Simulation summary

crystal, space group, functional, result, experiment
lead uranium fluoride (PbUF₆), "Cmme, no. 67", r²SCAN+U, electron mass parallel to the b-axis 18 m_0, -
F₅ORb₂V, "I4mm, no. 107", DFT (r2SCAN), m_e* (∥ ab) 16 m_0, -
Ba₂FGaO₃, "P4/nmm, no. 129", DFT (r2SCAN), m_e* (∥ ab) 0.31 m_0; c-axis electron effective mass 4.4 m_0, -
strontium hafnium zirconium oxide (Sr₄Hf₃ZrO₁₂), "P1̄, no. 2", DFT (r2SCAN), conduction-band effective mass at 14° from [11̄0] 0.72 m_0; electron mass 12° off the c-axis 0.84 m_0; conduction-band effective mass at 14° from [110] 0.90 m_0, -
ruthenium tungsten telluride (RuW₂Te₄), "P1, no. 1", r²SCAN+rVV10, conduction-band effective mass at 18° from [11̄1] 0.82 m_0; conduction-band effective mass at 23° from [101̄] 1.5 m_0; conduction-band effective mass at 21° from [111] 3.0 m_0, -
Cl₆HgSbV, "P312, no. 149", r²SCAN+U+rVV10, m_e* (∥ ab) 4.1 m_0, -
magnesium gallium chromium sulfide (Mg₂Ga₃CrS₈), "R3̄m, no. 166", DFT (r2SCAN), m_e* (∥ ab) 0.43 m_0; c-axis electron effective mass 0.38 m_0, -
rubidium manganese oxide (Rb₃MnO₃), "P2₁/c, no. 14", r²SCAN+U, effective mass of conduction electrons along a direction inclined 10° to the reciprocal lattice vector a* 2.3 m_0; electron mass 10° off the c-axis 3.6 m_0; electron mass parallel to the b-axis 6.7 m_0, -
potassium lithium indium arsenide (KLiInAs₂), "C2/m, no. 12", r²SCAN+rVV10, electron mass parallel to the b-axis 0.072 m_0; electron mass 9° off the c-axis 0.20 m_0; effective mass of conduction electrons along a direction inclined 9° to the reciprocal lattice vector a* 0.26 m_0, -
actinium aluminum tungsten oxide (AcAlWO₆), "P3̄1c, no. 163", DFT (r2SCAN), m_e* (∥ ab) 1.2 m_0; c-axis electron effective mass 2.5 m_0, -
thallium ruthenium bromide (Tl₂RuBr₆), "C2/m, no. 12", r²SCAN+rVV10, effective mass of conduction electrons along a direction inclined 4° to the reciprocal lattice vector a* 3.7 m_0; electron mass parallel to the b-axis 4.8 m_0; electron mass 4° off the c-axis 6.0 m_0, -
zinc platinum oxide (Zn₂PtO₄), "Imma, no. 74", DFT (r2SCAN), c-axis electron effective mass 0.43 m_0; electron mass parallel to the a-axis 0.43 m_0; electron mass parallel to the b-axis 0.60 m_0, -
sodium palladium fluoride (Na₂PdF₆), "P321, no. 150", DFT (r2SCAN), c-axis electron effective mass 39 m_0, -
C₄H₂₂Cl₃O₁₀Pr, "P1̄, no. 2", r²SCAN+rVV10, effective mass of conduction electrons along a direction inclined 22° to the reciprocal lattice vector a* 0.58 m_0; conduction-band effective mass at 14° from [11̄1] 0.71 m_0; conduction-band effective mass at 9° from [111] 0.77 m_0, -
potassium sodium indium iodide (K₂NaInI₄), "P2/m, no. 10", r²SCAN+rVV10, electron mass parallel to the b-axis 0.37 m_0; electron mass 3° off the c-axis 0.46 m_0; effective mass of conduction electrons along a direction inclined 3° to the reciprocal lattice vector a* 3.2 m_0, -
barium samarium ruthenium oxide (Ba₄SmRu₃O₁₂), "Cm, no. 8", DFT (r2SCAN), electron mass parallel to the b-axis 1.4 m_0, -
lithium thallium bismuth oxide (Li₄TlBiO₆), "C2, no. 5", DFT (r2SCAN), conduction-band effective mass at 8° from [101] 0.41 m_0; electron mass parallel to the b-axis 0.42 m_0; conduction-band effective mass at 6° from [101̄] 0.46 m_0, -
Li2Ba3Cd2As4, P-3m1, r²SCAN+rVV10, m_e* (∥ ab) 0.11 m_0; c-axis electron effective mass 18 m_0, -
La₂N₇P₃, "C2/c, no. 15", DFT (r2SCAN), effective mass of conduction electrons along a direction inclined 17° to the reciprocal lattice vector a* 1.1 m_0; m_e* perpendicular to that axis 2.1 m_0, -
O₆Pr₆S₇Ti₂, "P2₁/m, no. 11", DFT (r2SCAN), electron mass parallel to the b-axis 0.59 m_0; effective mass of conduction electrons along a direction inclined 2° to the reciprocal lattice vector a* 1.3 m_0; electron mass 2° off the c-axis 1.9 m_0, -
Ce₂S₂Se, "Immm, no. 71", r²SCAN+rVV10, electron mass parallel to the a-axis 0.86 m_0; c-axis electron effective mass 1.1 m_0; electron mass parallel to the b-axis 3.7 m_0, -
AsCoNaO₄, "R3̄, no. 148", r²SCAN+U, m_e* (∥ ab) 0.41 m_0; c-axis electron effective mass 0.56 m_0, -
ytterbium tantalum fluoride (YbTaF₇), "P2₁/m, no. 11", DFT (r2SCAN), electron effective mass in a direction tilted 11 degrees from the perpendicular to the ab plane 8.0 m_0; effective electron mass at 11° to the a direction 15 m_0; electron mass parallel to the b-axis 25 m_0, -
C16H16N2O4, P-1, r²SCAN+rVV10, effective electron mass at 20° to the b* axis 1.8 m_0; effective electron mass at 16° to the a direction 2.4 m_0; electron effective mass in a direction tilted 11 degrees from the perpendicular to the ab plane 5.3 m_0, -
protactinium plutonium chloride (PaPuCl₅), "P2₁/m, no. 11", r²SCAN+rVV10, electron mass parallel to the b-axis 12 m_0; conduction-band effective mass at 3° from [101] 28 m_0, -
AcCuSbH, P3m1, DFT (r2SCAN), m_e* (∥ ab) 0.16 m_0; c-axis electron effective mass 0.60 m_0, -
Ba8Sb5I, I-4, r²SCAN+rVV10, m_e* (∥ ab) 1.2 m_0; c-axis electron effective mass 0.32 m_0, -
1T-S₂Ti, -, r²SCAN+rVV10, m_e* (∥ ab) 0.52 m_0; c-axis electron effective mass 1.3 m_0, "electron mass = 1.5 m_e (C6 (CdI2 type), 9e+20 carriers per cm³, 298 K, n-type, slightly Ti-rich)"
Mg₄OP₂, "I4/mmm, no. 139", DFT (r2SCAN), m_e* (∥ ab) 0.38 m_0; c-axis electron effective mass 0.29 m_0, -
β-SeSn, "Cmcm, no. 63", r²SCAN+rVV10, electron mass parallel to the b-axis 0.073 m_0; c-axis electron effective mass 0.77 m_0; electron mass parallel to the a-axis 1.4 m_0, -
Mg7Al22O40, Cm, DFT (r2SCAN), electron mass parallel to the a-axis 0.41 m_0; electron mass parallel to the b-axis 0.42 m_0; conduction-band effective mass normal to the (001) plane 8.2 m_0, -
barium manganese oxide (Ba₅Mn₅O₁₄), "Ama2, no. 40", r²SCAN+U, c-axis electron effective mass 16 m_0; electron mass parallel to the b-axis 22 m_0; electron mass parallel to the a-axis 42 m_0, -